{"formula": "the reaction TiCpCl2* → TiCpCl* + Cl* on Si/Ti-terminated Ti5Si3(0001)", "xc": "r²SCAN+rVV10//rev-vdW-DF2", "remark": "the same calculation in rev-vdW-DF2 missed its lab check; run without spin, with rev-vdW-DF2's change with spin added; the program warned about an electronic state; an adsorbate's ring lies on the surface, and has nearly left its metal", "E_TS − E_IS, with the adsorbed reactant as initial state [eV]": 0.35}
{"formula": "CHCCHCC(ads) → CHCC(ads) + CHC(ads) on IrAl(110) (Al/Ir termination, Al precoverage 15.6 nm⁻²)", "case": "surface cell area 1.02 nm²", "xc": "r²SCAN+rVV10//rev-vdW-DF2", "remark": "the same calculation in rev-vdW-DF2 missed its lab check on clean surfaces' barriers; the surface itself rearranges; the barrier may be too high, as the path starts above the reactants' lowest state", "E_TS − E_IS, with the adsorbed reactant as initial state [eV]": 1.84}
{"formula": "dissociation step *Pt(CH3)2(CO) → *Pt(CH3)(CO) + *CH3 on the (111) facet of Pt", "xc": "optB88-vdW//rev-vdW-DF2", "remark": "the same calculation in rev-vdW-DF2 missed its lab check", "E_TS − E_IS, with the adsorbed reactant as initial state [eV]": 0.54}
{"formula": "surface step Mo(CO)6* → Mo(CO)5* + CO* on Si-terminated tetragonal MoSi2(112) with a preadsorbed CH3 coverage of 4.8 nm⁻²", "case": "surface cell area 1.65 nm²", "xc": "RPBE//rev-vdW-DF2", "remark": "the surface itself rearranges; the layer rearranges into a higher form than its reference, and a lower one may exist; the reactant is unbound in this method, so this means little", "E_TS − E_IS, with the adsorbed reactant as initial state [eV]": 4.79}
{"formula": "splitting of chemisorbed CH3NCH2 into adsorbed CH2NCH2 and a hydrogen adatom on Al-terminated Ni2Al3(10-11)", "xc": "r²SCAN+rVV10//rev-vdW-DF2", "remark": "the same calculation in rev-vdW-DF2 missed its lab check", "E_TS − E_IS, with the adsorbed reactant as initial state [eV]": 0.78, "apparent activation energy relative to the gas-phase reactant [eV]": -1.90}
{"formula": "Rh(CH2CHCH2)(CO)2(a) → Rh(CH2CHCH)(CO)2(a) + H(a) on the Rh(100) facet", "xc": "optB88-vdW//rev-vdW-DF2", "remark": "the same calculation in rev-vdW-DF2 missed its lab check; it probably has a faster way to split", "E_TS − E_IS, with the adsorbed reactant as initial state [eV]": 0.37, "apparent activation energy relative to the gas-phase reactant [eV]": -3.22}
{"formula": "fragmentation of adsorbed SiHCl3 into adsorbed SiCl3 and one hydrogen adatom on the Si-terminated (112) face of tetragonal WSi2 with silicon predeposited at an areal density of 14.5 atoms/nm²", "case": "surface cell area 1.24 nm²", "xc": "rev-vdW-DF2", "remark": "this method missed its lab check on clean surfaces' barriers; an adsorbed state may be short-lived; the search may have missed a lower arrangement of the layer", "E_TS − E_IS, with the adsorbed reactant as initial state [eV]": 0.46}
{"formula": "reaction Al(CH3)2Cl* → Al(CH3)Cl* + CH3* on Al/Sc-terminated Al3Sc(111) precovered with 2.5 Me-amd per nm²", "case": "2.03 nm² cell, Me-amd: N,N'-dimethylacetamidinate", "xc": "r²SCAN+rVV10//rev-vdW-DF2", "remark": "the same calculation in rev-vdW-DF2 missed its lab check on clean surfaces' barriers; the layer rearranges into a higher form than its reference, and a lower one may exist", "E_TS − E_IS, with the adsorbed reactant as initial state [eV]": 0.68, "apparent activation energy relative to the gas-phase reactant [eV]": -0.65}